First-principles data

Si28B24N54C8H10 model of amorphous SiBCN with 8 at.% hydrogen, reaction Si-N + NH3 → Si-NH2 + H-N of one molecule with one Si-N bond, at one 1.67 Å bond picked as typical, with the attacked Si bonded to 3 N and 1 C, and the leaving N to 3 Si at angles of 124° and 140° to the bond, at the transition state / r2SCAN+rVV10 (remark: the glass is a bond-switching model; other bonds change too; the attacked bond doesn't fully break) / imaginary-mode wavenumber with the rest of the host held rigid: 1428 cm-1 / r(Si_attacked–N_leaving): 1.74 Å / Si–N_mol distance at the attacked Si: 1.81 Å / separation of the migrating hydrogen from the molecule-derived nitrogen: 1.27 Å / separation between the departing nitrogen and the hydrogen being transferred: 1.38 Å
a-SiCN:H (39 at.% H, Si36N22C28H54), reaction Si-C + NH3 → Si-NH2 + H-C of one molecule with one Si-C bond, activated complex formed at one 1.85 Å bond taken as typical, where the attacked silicon bonds to 1 N and 3 C and the departing carbon to 1 H and 3 Si, making angles of 104°, 111° and 116° with the bond / r2SCAN+rVV10 (remark: the glass is a bond-switching model) / imaginary-mode wavenumber with the rest of the host held rigid: 435 cm-1 / r(Si_attacked–C_leaving): 2.91 Å / Si–N_mol distance at the attacked Si: 1.83 Å / separation of the migrating hydrogen from the molecule-derived nitrogen: 1.11 Å / separation between the departing carbon and the hydrogen being transferred: 1.57 Å
methylated silica glass (SiCOH) with three Si atoms for every two methyl groups (simulation cell Si27C18O45H54), reaction Si-CH3 + HBr → Si-Br + CH4 of one molecule with one Si-CH3 bond, in the activated complex, from one site chosen for its low-lying saddle point, scissile bond 1.85 Å, target Si with a first shell of 3 O and 1 C, leaving C with 3 H and 1 Si at 110°, 111° and 112° to the scissile bond / r2SCAN+rVV10 (remark: the glass is a bond-switching model) / imaginary-mode wavenumber with the rest of the host held rigid: 150 cm-1 / r(Si_attacked–C_leaving): 2.32 Å / Si–Br_mol distance at the attacked Si: 3.11 Å / separation of the migrating hydrogen from the molecule-derived bromine: 2.18 Å / separation between the departing carbon and the hydrogen being transferred: 1.18 Å
Si2N2O in the amorphous state, reaction Si-O + NH3 → Si-NH2 + H-O of one molecule with one Si-O bond, in the TS for cleavage of one 1.63 Å bond selected for a low saddle-point energy, between the attacked Si (bonded to 3 O, 1 N) and the leaving O (bonded to 2 Si, bond angle 122°) / r2SCAN+rVV10 (remark: a learned potential made the glass; the attacked bond doesn't fully break) / imaginary-mode wavenumber with the rest of the host held rigid: 731 cm-1 / r(Si_attacked–O_leaving): 1.92 Å / Si–N_mol distance at the attacked Si: 1.81 Å / separation of the migrating hydrogen from the molecule-derived nitrogen: 1.47 Å / separation between the departing oxygen and the hydrogen being transferred: 1.10 Å
amorphous silicon nitride with 20 at.% incorporated H (SiN:H, simulated as Si44N62H26), reaction Si-H + H2O → Si-OH + H2 of one molecule with one Si-H bond, at one 1.48 Å bond picked for a low product, with the attacked Si bonded to 1 H and 3 N, and the leaving H to 1 Si, at the transition state / r2SCAN+rVV10 (remark: the glass is a bond-switching model) / imaginary-mode wavenumber with the rest of the host held rigid: 1082 cm-1 / r(Si_attacked–H_leaving): 1.73 Å / Si–O_mol distance at the attacked Si: 1.97 Å / separation of the migrating hydrogen from the molecule-derived oxygen: 1.22 Å / H–H distance between the leaving and transferred atoms: 1.01 Å
borosilicate glass with four B to 15 Si (modelled as Si30B8O72), reaction B-O + H2O → B-OH + H-O of one molecule with one B-O bond, at one 1.36 Å bond picked for a low transition state, with the attacked B bonded to 3 O, and the leaving O to 1 B and 1 Si at an angle of 141° to the bond, at the transition state / r2SCAN+rVV10 (remark: the glass is a bond-switching model) / imaginary-mode wavenumber with the rest of the host held rigid: 1071 cm-1 / r(B_attacked–O_leaving): 1.66 Å / B–O_mol distance at the attacked B: 1.54 Å / separation of the migrating hydrogen from the molecule-derived oxygen: 1.25 Å / separation between the departing oxygen and the hydrogen being transferred: 1.20 Å
amorphous SiOₓ with x = 1.5 (modelled as Si44O66), reaction Si-O + HF → Si-F + H-O of one molecule with one Si-O bond, at one 1.65 Å bond picked for a low transition state, with the attacked Si bonded to 3 O and 1 Si, and the leaving O to 2 Si at an angle of 136° to the bond, at the transition state / r2SCAN+rVV10 (remark: the glass is a bond-switching model; the highest of 2 saddles) / imaginary-mode wavenumber with the rest of the host held rigid: 173 cm-1 / r(Si_attacked–O_leaving): 1.83 Å / Si–F_mol distance at the attacked Si: 2.07 Å / separation of the migrating hydrogen from the molecule-derived fluorine: 1.41 Å / separation between the departing oxygen and the hydrogen being transferred: 1.05 Å
non-crystalline SiC hydrogenated to 42 at.% H (cell formula Si40C44H60), reaction Si-CH3 + HF → Si-F + CH4 of one molecule with one Si-CH3 bond, at one 1.85 Å bond picked for a low transition state, with the attacked Si bonded to 4 C, and the leaving C to 3 H and 1 Si at angles of 105°, 111° and 116° to the bond, at the transition state / r2SCAN+rVV10 (remark: the glass is a bond-switching model) / imaginary-mode wavenumber with the rest of the host held rigid: 665 cm-1 / r(Si_attacked–C_leaving): 2.13 Å / Si–F_mol distance at the attacked Si: 2.18 Å / separation of the migrating hydrogen from the molecule-derived fluorine: 1.27 Å / separation between the departing carbon and the hydrogen being transferred: 1.28 Å
amorphous SiOCN with 11% H (modelled as Si40O40N18C10H14), reaction Si-N + H2 → Si-H + H-N of one molecule with one Si-N bond, at one 1.71 Å bond picked as typical, with the attacked Si bonded to 1 O and 3 N, and the leaving N to 3 Si at angles of 117° and 135° to the bond, at the transition state / r2SCAN+rVV10 (remark: the glass is a bond-switching model; the attacked bond doesn't fully break; a higher saddle may lie on the way) / imaginary-mode wavenumber with the rest of the host held rigid: 757 cm-1 / r(Si_attacked–N_leaving): 1.84 Å / Si···H separation of the attacked centre and the guest molecule's attacking atom: 1.71 Å / internuclear distance r between the attacking and transferred H atoms of the molecule: 1.13 Å / separation between the departing nitrogen and the hydrogen being transferred: 1.18 Å
amorphous silicon oxyfluoride (SiOF) whose F atomic fraction is 7% (represented by Si36F8O68), reaction Si-O + HF → Si-F + H-O of one molecule with one Si-O bond, at one 1.63 Å bond picked for a low product, with the attacked Si bonded to 4 O, and the leaving O to 2 Si at an angle of 123° to the bond, at the transition state / r2SCAN+rVV10 (remark: the glass is a bond-switching model) / imaginary-mode wavenumber with the rest of the host held rigid: 516 cm-1 / r(Si_attacked–O_leaving): 1.80 Å / Si–F_mol distance at the attacked Si: 1.93 Å / separation of the migrating hydrogen from the molecule-derived fluorine: 1.16 Å / separation between the departing oxygen and the hydrogen being transferred: 1.20 Å
organosilicate glass (SiCOH) with 25% of its bridges as Si-CH2-Si (Si32C16O48H32 model), reaction Si-C + NH3 → Si-NH2 + H-C of one molecule with one Si-C bond, activated complex formed at one 1.87 Å bond taken as typical, where the attacked silicon bonds to 2 O and 2 C and the departing carbon to 2 H and 2 Si, making angles of 109°, 110° and 111° with the bond / r2SCAN+rVV10 (remark: the glass is a bond-switching model) / imaginary-mode wavenumber with the rest of the host held rigid: 1261 cm-1 / r(Si_attacked–C_leaving): 2.55 Å / Si–N_mol distance at the attacked Si: 1.89 Å / separation of the migrating hydrogen from the molecule-derived nitrogen: 1.22 Å / separation between the departing carbon and the hydrogen being transferred: 1.43 Å
amorphous SiO2, reaction Si-O + H2S → Si-SH + H-O of one molecule with one Si-O bond, at one 1.62 Å bond picked as typical, with the attacked Si bonded to 4 O, and the leaving O to 2 Si at an angle of 142° to the bond, at the transition state / r2SCAN+rVV10 (remark: a learned potential made the glass) / imaginary-mode wavenumber with the rest of the host held rigid: 304 cm-1 / r(Si_attacked–O_leaving): 1.91 Å / Si–S_mol distance at the attacked Si: 2.44 Å / separation of the migrating hydrogen from the molecule-derived sulfur: 1.73 Å / separation between the departing oxygen and the hydrogen being transferred: 1.12 Å
a-SiCN:H (21 at.% H, Si46N32C26H28), reaction Si-H + HF → Si-F + H2 of one molecule with one Si-H bond, at one 1.49 Å bond picked for a low transition state, with the attacked Si bonded to 1 H, 1 N and 2 C, and the leaving H to 1 Si, at the transition state / r2SCAN+rVV10 (remark: the glass is a bond-switching model; other bonds change too; the highest of 2 saddles; a higher saddle may lie on the way) / imaginary-mode wavenumber with the rest of the host held rigid: 282 cm-1 / r(Si_attacked–H_leaving): 1.83 Å / Si–F_mol distance at the attacked Si: 3.60 Å / separation of the migrating hydrogen from the molecule-derived fluorine: 1.29 Å / H–H distance between the leaving and transferred atoms: 0.90 Å
Al2O3 in the amorphous state, reaction Al-O + H2 → Al-H + H-O of one molecule with one Al-O bond, at the top of the reaction barrier for one typical 1.83 Å bond, first shell of the attacked Al: 5 O, of the leaving O: 3 Al at 98° and 107° to the bond / r2SCAN+rVV10 (remark: a learned potential made the glass) / imaginary-mode wavenumber with the rest of the host held rigid: 509 cm-1 / r(Al_attacked–O_leaving): 2.84 Å / Al···H separation of the attacked centre and the guest molecule's attacking atom: 1.79 Å / internuclear distance r between the attacking and transferred H atoms of the molecule: 2.73 Å / separation between the departing oxygen and the hydrogen being transferred: 0.97 Å
SiN:H (Si-rich, amorphous, H content 13 at.%, model Si52N56H16), reaction Si-Si + HF → Si-F + H-Si of one molecule with one Si-Si bond, at one 2.34 Å bond picked as typical, with the attacked Si bonded to 3 N and 1 Si, and the leaving Si to 3 N and 1 Si at angles of 94°, 101° and 129° to the bond, at the transition state / r2SCAN+rVV10 (remark: the glass is a bond-switching model; other bonds change too; the highest of 2 saddles) / imaginary-mode wavenumber with the rest of the host held rigid: 1119 cm-1 / distance between the attacked and leaving Si atoms: 2.60 Å / Si–F_mol distance at the attacked Si: 2.55 Å / separation of the migrating hydrogen from the molecule-derived fluorine: 1.29 Å / separation between the departing silicon and the hydrogen being transferred: 1.87 Å